r2SCAN gives Zr6IrSb2 (space group P-62m) (-1.2% biaxial strain in the (0001) plane) a mean atomic volume of 21.6 A^3/atom.